Calculations on Cs₂PaF₇ [P6₃mc] with r²SCAN yield a net magnetization of 0.00 μB/atom.

With r2SCAN+rVV10, we obtain for MnSeO₄ [Cmcm] a net magnetization of 0.00 μB/atom.

With GGA-PBE, we obtain for Sr₂ZnReO₆ [I4/m] a net magnetization of 0.10 μB/atom.

Calculations on RuOsAs4 [P2/m] with r²SCAN yield a net magnetization of 0.00 μB/atom.

Calculations on KRh2P2 [I4/mmm] with r²SCAN yield a net magnetization of 0.00 μB/atom.

Calculations on Ca₂LuSbO₆ [R3] with r2SCANh yield a net magnetization of 0.00 μB/atom.

Calculations on Ti₇AlH₂ [P4/mmm] with r²SCAN yield a net magnetization of 0.10 μB/atom.

Calculations on ZrCo₂Al₅ [I4/mmm] with r²SCAN yield a net magnetization of 0.06 μB/atom.

Calculations on CdCr₂O₅ [P1̄] with GGA-PBE yield a net magnetization of 0.50 μB/atom.

With r²SCAN, we obtain for LuCuSe₂ [I4̄2d] a net magnetization of 0.00 μB/atom.

Calculations on HgZn₂Br₆ [C2/m] with r2SCAN+rVV10 yield a net magnetization of 0.00 μB/atom.

Calculations on Cs2CeCl6 [Fm-3m] with GGA-PBE yield a net magnetization of 0.00 μB/atom.

With r²SCAN, we obtain for CaAcV₂O₆ [Pmn2₁] a net magnetization of 0.00 μB/atom.

With HSE, we obtain for Fr₂TiF₆ [R3̄m] a net magnetization of 0.00 μB/atom.

With r2SCAN+U, we obtain for Rb₃Li₂Mn₃O₈ [P2] a net magnetization of 0.00 μB/atom.

With r²SCAN, we obtain for CsRbPtAs₂ [Cmcm] a net magnetization of 0.00 μB/atom.